Simulation summary

HfTe3 (P21/m), I substituting for Te (site 1 of 3), 1 in 24 by HSE06+D3(BJ) → DOS near E_F (about ±0.4 eV) 0.221 states/eV per atom
ordered chalcopyrite P2SnZn, Mg(Zn), 1 out of 8 by PET-MAD-S 1.6 (machine-learned potential) → substitutional energy -0.39 eV
CaP4 (calcium phosphide) (P2_1/c), (010) surface plane, 5.2 Å slab by HISS → calculated direct gap E_g,dir 1.246 eV
chalcopyrite CuGaSe2, Mo(Ga), 25% Mo-doped by TPSSh → net spin magnetization integrated over the cell 1 μB, maximum site-projected spin moment 0.834 μB
Ba2ZnO3 (C2/c), Fe substituting for Zn, 1 in 4 by HISS → calculated largest eigenvalue gap in the neighborhood of the Fermi level 3.483 eV, calculated HOMO-LUMO energy gap ΔE_HL 3.483 eV, net spin magnetization integrated over the cell 4 μB, maximum site-projected spin moment 3.413 μB
CrFeSi (chromium iron silicide) (F-43m) by TM → formation energy -0.19 eV per atom
Ba-Pd-Au-Zn compound Ba2PdAu3Zn4 (P-4m2) by r2SCAN → DOS near E_F (about ±0.4 eV) 0.442 states/eV per atom
half-Heusler GePtTi, Mg(Ge), 1 out of 8 by PBEsol (remark: doubtful: the moment doesn't fit the electron count, so bands are partly filled on this k-mesh) → net spin magnetization integrated over the cell 1.785 μB, maximum site-projected spin moment 0.441 μB
V (Im-3m), Ti substituting for V, 12.5% Ti by PBEsol → DOS near E_F (about ±0.4 eV) 1.701 states/eV per atom
Ag3Sc3Se2Te4 (C2/m) by r2SCAN (remark: doubtful) → electron effective mass m* 0.60 m_e
U-Fe-Sn compound UFe4Sn2 (P4_2/mnm) by LDA (remark: doubtful) → magnetic moment per atom 0.78 Bohr magnetons per atom
EuMg2Sb2 (P-3m1), Yb substituting for Eu, 1 in 6 by PBEsol → unit-cell parameter a 4.663 Å, c lattice constant 7.472 Å, average nearest-neighbor distance at the 6-coordinate dopant site 3.212 Å, change in cell volume per atom -0.697 %
MgTi3O6 (magnesium titanium oxide) (R-3) by r²SCAN+rVV10 (remark: doubtful: the gap is so narrow that the bands may be inverted) → hole effective mass (harmonic mean over directions) 1.705 m_e
Sc-Co-Zn compound Sc3CoZn2 (P4/mmm), (110) surface plane, 6.8 Å slab by PBEsol → average nearest-neighbor distance ⟨d_NN⟩ 2.700 Å, geometric slab thickness excluding atomic radii 4.561 Å, shortest interatomic distance 2.471 Å
Cs6Ca6SeI17 (Cm) by HSE06 → calculated largest eigenvalue gap in the neighborhood of the Fermi level 2.738 eV, calculated HOMO-LUMO energy gap ΔE_HL 1.797 eV, maximum site-projected spin moment 0.727 μB
SnCl2 (tin chloride) (C2/m), Vac(Cl)^{×} (site 2 of 3), Cl-rich limit, 27-atom supercell by rVV10 → defect formation energy 3.13 eV
Ba7BiO2Sb2 (I4/mmm) by PBEsol → DOS near E_F (about ±0.4 eV) 0.484 states/eV per atom
MnCoO4 (manganese cobalt oxide) (Imma), Cr(Mn), 1 out of 4 by HSE06 → net spin magnetization integrated over the cell 15 μB, maximum site-projected spin moment 3.011 μB
(100) ordered Sr0.5Ca0.5TiO3 surface (I-42m), 10.8 Å slab by TPSS → VBM depth below vacuum 6.23 eV
Mg3CdZn2O6 (magnesium cadmium zinc oxide) (Pmm2), Cu(Zn) (site 1 of 2), 1 out of 8 by PBEsol → net spin magnetization integrated over the cell 1 μB, maximum site-projected spin moment 0.574 μB
ordered ZnS0.2Se0.4Te0.4 (I-4m2), Au(Zn) (next to 4 Te), 1 out of 15 by r²SCAN+D3(BJ)-ATM → calculated largest eigenvalue gap in the neighborhood of the Fermi level 1.179 eV, calculated HOMO-LUMO energy gap ΔE_HL 0.000 eV
HfPt2S6 (hafnium platinum sulfide) (R-3), ultrathin sheet, 1-layer by vdW-DF3-opt1 → cleavage energy E_cl 0.30 J m⁻²
Mg-Sc-Zr compound MgSc4Zr (P4/mmm), (110) surface plane, 11.3 Å slab by r²SCAN-L → DOS near E_F (about ±0.2 eV) 1.707 states/eV per atom
CoVS3 (cobalt vanadium sulfide) (P2_1/m), (100) surface plane, 17.5 Å slab by HSE06 → calculated VBM–CBM gap 0.00 eV